TiMo$_2$WS$_8$ (P3m1); PBE+D3(BJ); density ρ: 5.378 g/cm^3; average nearest-neighbor distance ⟨d$_{NN}$⟩: 2.405 Å; a: 3.183 Å; c-axis lattice parameter: 23.94 Å; W-site bond length averaged over the 6 nearest neighbours: 2.413 Å
MnCoPt$_3$Ni$_3$ (P$\bar{4}$m2), -0.75% biaxial strain in the (001) plane; PET-OMat-S (machine-learned potential); V/N: 12.9 Å3/atom